DFT results

With r2SCAN, we obtain for Ni5Re [P-62m] (remark: without LO-TO splitting) a top zone-centre optical mode of 290 cm^-1.
With HSE06, we obtain for BaLaMnO4 [I4mm] an atomic volume of 14.4 Å³ per atom.
Calculations on La2Ag3AuSi4 [C222] (at 1.5 GPa) with PET-MAD-S 1.6 (machine-learned potential) yield an atomic volume of 19.2 Å³ per atom.
Calculations on Ag2HgGeTe4 [I-4] (+1.5% biaxial strain in the (001) plane) with LDA yield an atomic volume of 30.6 Å³ per atom.
With r2SCAN, we obtain for RuCoNiAl3 [P4mm] (+2% biaxial strain in the (110) plane) a strain perpendicular to the (110) plane of -1.110 %.
With HSE06, we obtain for AgGaTe2 [I-42d] (under uniaxial strain of -0.75% in the [110] direction) a lowest zone-centre optic mode frequency (negative when imaginary) of 33.13 cm^-1.
Calculations on ScAu2Cd [Fm-3m] with PBEsol yield a formation energy of -0.65 eV atom⁻¹.
With PBEsol, we obtain for Ta2O3 [C2/c] a bulk modulus B of 247 GPa.
Calculations on Al8CoZr2 [P4/mmm] with PBEsol yield a lowest zone-centre optic mode frequency (negative when imaginary) of 118.2 cm^-1, an e-ph resistivity at room temperature (I ∥ ab) of 11.48 μΩ·cm, a phonon contribution to the c-axis resistivity at room temperature of 28.01 μΩ·cm, a dimensionless electron–phonon coupling λ_el-ph of 0.287 and an electron MFP at room temperature of 13.01 nm.
Calculations on trigonal BaSi2 (under uniaxial strain of -1.2% in the [0001] direction) with rSCAN yield an average DOS within approximately ±0.2 eV of the Fermi level of 0.309 states/eV per atom and an average band velocity magnitude at E_F of 5.750 10⁵ m/s.
With optB86b-vdW, we obtain for PbSr4Te5 [I4/mmm] (remark: doubtful: it includes the strain energy of another functional's geometry) a formation energy of -1.51 eV atom⁻¹.
With MN12-SX, we obtain for Ba2CdO3 [Immm] a theoretical minimum vertical band gap of 3.267 eV.
With rVV10, we obtain for Hf2PtTe6 [P-3m1] an elastic constant C33 of 38.66 GPa, an elastic constant C44 of 15.43 GPa and a ν_H of 0.250.
Calculations on AsMnSe4 [P-1] with LDA yield a magnetic moment per atom of 0.39 Bohr magnetons per atom.
Calculations on Al4P2AsSb [I-4] with r2SCAN yield a hole conductivity effective mass (directional harmonic mean) of 0.416 mₑ, a Voigt–Reuss–Hill shear modulus of 44.60 GPa, an E_VRH of 112.1 GPa, an elastic constant C11 of 117.9 GPa and an elastic constant C12 of 55.97 GPa.
Calculations on CaLi2 [Fd-3m] with AM05 yield an average DOS within approximately ±0.2 eV of the Fermi level of 0.809 states/eV per atom.
Calculations on In2SeTe [R3m] with r2SCAN+rVV10 yield a theoretical minimum vertical band gap of 0.487 eV.
With PET-OMat-S+D3(BJ) (machine-learned potential), we obtain for La4N2O3 [C2/m] a lowest zone-centre optic mode frequency (negative when imaginary) of 65.62 cm^-1, a direction-averaged lattice contribution to the thermal conductivity at room temperature of 2.665 W m-1 K-1 and a directionally averaged lattice thermal conductivity at room temperature without isotope scattering of 2.666 W m-1 K-1.
With PET-OMAD-S (machine-learned potential), we obtain for CO4Si [C222_1] a S-wave velocity of the polycrystalline material of 4.753 km s⁻¹ and an elastic Debye temperature θ_D of 713.3 K.
Calculations on AgIr2Mg3 [P4/mmm] with HSE06 yield an atomic volume of 15.7 Å³ per atom.
With LDA, we obtain for CGeSi2 [C2/m] an atomic volume of 14.8 Å³ per atom.
Calculations on TiZn3Zr2 [P4/mmm] with HSE06 yield a theoretical VBM–CBM gap of 0.00 eV.
With PET-MAD-S 1.6 (machine-learned potential), we obtain for AuS2Sc [R-3m] a lowest zone-centre optic mode frequency (negative when imaginary) of 77.38 cm^-1.
Calculations on MgSe [R3m] with HSE12 yield a theoretical minimum vertical band gap of 3.962 eV. As measured, MgSe (zinc blende, F-43m) has a band gap of 4.05 eV (300 K).